Simulation summary

Compound; System; Method; Remark; Result
OSG (SiCOH) with two methyl groups per three Si atoms (modeled as Si27C18O45H54); one HF molecule, static geometry at the minimum-energy site of one simulation cell, centre 2.61 Å from the closest atom of the guest-free glass, closest contact H···O = 1.69 Å; r2SCAN+rVV10; the glass is a bond-switching model; "net AIM charge on the molecule -0.05 e; guest molecule bond length 0.955 angstrom; maximum host-atom displacement 0.22 angstrom; E_strain (glass) 0.06 eV"
Si46N32C26H28 model of a-SiCN:H at 21 at% H; one H2 molecule, at the saddle point, passing through a ring of 11 Si, 5 C and 6 N at one cell's bottleneck, centered 1.87 Å from the nearest atom of the glass before gas insertion, closest approach H to H 1.88 Å; r2SCAN+rVV10; "the glass is a bond-switching model; for the intact gas, which may also react with the glass"; "net AIM charge on the molecule -0.02 e; guest molecule bond length 0.744 angstrom; maximum host-atom displacement 0.13 angstrom; E_strain (glass) 0.05 eV"
a-SiO2 with a low mass density; one H2 molecule, static geometry at the minimum-energy site of one simulation cell, centre 3.14 Å from the closest atom of the guest-free glass, closest contact H···O = 2.87 Å; r2SCAN+rVV10; the glass is a bond-switching model; "net AIM charge on the molecule 0.00 e; guest molecule bond length 0.746 angstrom; maximum host-atom displacement 0.10 angstrom; E_strain (glass) 0.00 eV"
amorphous Si:H at 10 at.% H concentration (cell composition H12Si108); one CH4 molecule, energetically preferred site in one glass model, centered 2.53 Å from the nearest atom of the unperturbed network, closest approach H–H at 2.21 Å, guest at rest; r2SCAN+rVV10; a learned potential made the glass; "net AIM charge on the molecule -0.04 e; length of the molecule's longest bond 1.095 angstrom; maximum host-atom displacement 0.09 angstrom; E_strain (glass) 0.02 eV"
OSG network (SiCOH) of composition Si22C22O33H66 with as many CH3 groups as silicon atoms; one N2 molecule, static geometry at the minimum-energy site of one simulation cell, centre 2.29 Å from the closest atom of the guest-free glass, closest contact N···H = 2.69 Å; r2SCAN+rVV10; the glass is a bond-switching model; "net AIM charge on the molecule -0.01 e; guest molecule bond length 1.112 angstrom; maximum host-atom displacement 1.72 angstrom; E_strain (glass) 0.03 eV"
P2O5-SiO2 glass with an atomic ratio Si:P of 8:1 (model composition Si32P4O74); one NH3 molecule, static geometry at the minimum-energy site of one simulation cell, centre 2.41 Å from the closest atom of the guest-free glass, closest contact H···O = 1.80 Å; r2SCAN+rVV10; the glass is a bond-switching model; "net AIM charge on the molecule 0.05 e; length of the molecule's longest bond 1.033 angstrom; maximum host-atom displacement 0.35 angstrom; E_strain (glass) 1.34 eV"
BPSG with an atomic ratio B:P:Si = 3:2:14 (modeled as Si28B6P4O75); one NO molecule, at one cell's bottleneck, in a ring of 7 Si, 1 B, 3 P and 11 O atoms, centred 2.27 Å from the nearest atom of the undisturbed glass, closest contact O to O 2.57 Å, at the transition state; r2SCAN+rVV10; "the glass is a bond-switching model; the search can miss sites where the gas takes an electron or reacts"; "net AIM charge on the molecule -0.03 e; spin moment on the molecule normalized to the free-molecule value 0.97; guest molecule bond length 1.166 angstrom; maximum host-atom displacement 0.47 angstrom; E_strain (glass) 0.20 eV"
amorphous hydrogenated silicon carbide (a-SiC:H) containing 42 at.% hydrogen (Si40C44H60 model); one H2 molecule, energetically preferred site in one glass model, centered 2.37 Å from the nearest atom of the unperturbed network, closest approach H–H at 2.11 Å, guest at rest; r2SCAN+rVV10; the glass is a bond-switching model; "net AIM charge on the molecule -0.01 e; guest molecule bond length 0.748 angstrom; maximum host-atom displacement 0.06 angstrom; E_strain (glass) 0.00 eV"
organosilicate glass (SiCOH) with CH2 as a quarter of its bridges (modelled as Si32C16O48H32); one NH3 molecule, at one cell's lowest site, centred 2.35 Å from the nearest atom of the undisturbed glass, closest contact H to O 2.16 Å, at rest; r2SCAN+rVV10; the glass is a bond-switching model; "net AIM charge on the molecule 0.02 e; length of the molecule's longest bond 1.021 angstrom; maximum host-atom displacement 0.08 angstrom; E_strain (glass) 0.02 eV"
organosilicate glass (SiCOH) with one methyl group to three Si (modelled as Si30C10O55H30); one HF molecule, at one cell's bottleneck, centred 1.83 Å from the nearest atom of the undisturbed glass, closest contact F to H 2.10 Å, at the transition state; r2SCAN+rVV10; "the glass is a bond-switching model; the gas only turns or shifts at the saddle; a lower path may be missing"; "net AIM charge on the molecule -0.01 e; guest molecule bond length 0.935 angstrom; maximum host-atom displacement 0.50 angstrom; E_strain (glass) 0.10 eV"
amorphous Si4O5N2; one HCl molecule, at one cell's bottleneck, in a ring of 8 Si, 4 N and 4 O atoms, centred 1.86 Å from the nearest atom of the undisturbed glass, closest contact H to O 2.03 Å, at the transition state; r2SCAN+rVV10; "a learned potential made the glass; for the intact gas, which may also react with the glass"; "net AIM charge on the molecule 0.00 e; guest molecule bond length 1.283 angstrom; maximum host-atom displacement 0.72 angstrom; E_strain (glass) 1.68 eV"